Simulation summary

## MoReS4 in C2/m, 2D form, layer count 1
PBE results
work function: 4.3 eV

## TaMoTe3Se, sheet
WC results
remark: doubtful
work function: 5.2 eV

## RhCo in Pmmn, (100) face, 6.5 Å thin film
LDA results
work function: 4.9 eV

## FeB-type TiSi, (001) face, 7.4 Å thin film
rev-vdW-DF2 results
work function: 4.3 eV

## VSnS2Se2 in Pm, sheet, 2 layers
PBE+D3(BJ) results
remark: doubtful
work function: 5.5 eV

## Hf2PtNiSn2 in R3m, (11-20) face, 6.6 Å thin film
PW91 results
work function: 4.1 eV

## alpha-MoB2 in P6/mmm, (11-20) surface, 6.0 Å film
r2SCAN results
work function: 5.3 eV

## WSeTe in P6_3mc, 2D form, 4L
r2SCAN+D3(BJ) results
remark: doubtful
work function: 5.5 eV

## Pd, slab model of the (111) surface, t ≈ 9 Å, outermost Pd atoms replaced with Pt
PBE results
work function: 5.7 eV

## CSi7 in Cm, (010) face, 5.4 Å thin film
PBEsol results
work function: 5.0 eV

## 1T-TiSe2, 2D form, 5L
r2SCAN+rVV10 results
work function: 5.5 eV

## LaCd, slab model of the (110) surface, thickness ≈ 11 Å
PBEsol results
work function: 3.0 eV

## B2 CoFe, (110) face, 7.9 Å thin film
PBEsol results
work function: 5.0 eV

## rock-salt HfN, (001) face, 4.5 Å thin film
PBE results
work function: 2.7 eV
experiment: HfN (Fm-3m): work function 3.7 eV

## CoSn2 in I4/mcm, (101) surface, 8.3 Å film
PBE results
work function: 4.3 eV

## alpha-MoSi2 in I4/mmm, (110) face, 11.3 Å thin film
LDA results
work function: 4.4 eV
experiment: MoSi2 (I4/mmm): work function 4.73 eV